DFT results

Task: estimate the LDA result for zinc-blende aluminum nitride (P = 4 GPa).
Answer: computed band gap 3.2 eV
Experimentally, AlN (zinc blende, F-43m) at ambient pressure has a band gap of 5.34 eV (indirect).